First-principles data

Calculations on CaLi2Se4Si (space group I-4) with r²SCAN50 yield an atomic volume of 25.7 Å3/atom.

Calculations on BaSr2Pb3S6 (space group C2/m) with RS-DDH yield a calculated bandgap energy of 2.61 eV.

With rVV10, we obtain for BrCl2NbO (space group C2/m) an atomic volume of 23.9 Å3/atom.

Calculations on Cl2Na (space group C2/m) with PBEsol yield an E_form of -1.26 eV/atom.

With PBEsol, we obtain for Ta2Se3 (space group P21/m) (-1.2% biaxial strain in the (100) plane) (remark: without LO-TO splitting) a highest-frequency Γ mode without LO–TO splitting of 288 cm-1.

Calculations on MgO8Zn7 (space group P3m1) (under biaxial strain of +3% in the (0001) plane, other dimensions fixed) with r2SCAN yield a frequency of the lowest Γ-point optical mode (negative values denote imaginary frequencies) of 95.48 cm-1, a one-third of the trace of the high-frequency dielectric tensor of 4.146 and a n_avg (long-wavelength limit, mean over directions) of 2.036.

Calculations on S6SnTiZr (space group Cm) ((001) plane strained biaxially by +1.6%) with r²SCAN+D3(BJ) yield an a of 13.40 angstrom, a b-axis length of 3.639 angstrom, a cell parameter along the c axis of 8.583 angstrom, a density ρ of 3.710 g/cm³, an average nearest-neighbor distance of 2.478 angstrom and a min. Sn–1NN distance of 2.541 angstrom.

With r2SCAN, we obtain for Cu4PtRh (space group P4/mmm) an atomic volume of 12.6 Å3/atom.

Calculations on FeRhZr2 (space group P4/mmm) with HSE06 (remark: doubtful) yield an E_form of -0.51 eV/atom.

Calculations on ZrPtNiZn (space group Imm2) with SG4 yield an atomic volume of 15.1 Å3/atom.

Calculations on Bi3Rb3SSe3Te2 (space group Cm) with PBEsol yield a CBM effective mass of 0.16 m0.

With r2SCAN, we obtain for Al3CuNiPt (space group P3m1) (under uniaxial strain of +2.4% in the [1-100] direction) a dimensionless electron–phonon coupling λel-ph of 0.340 and an electron mean free path λ (300 K) of 15.68 nm.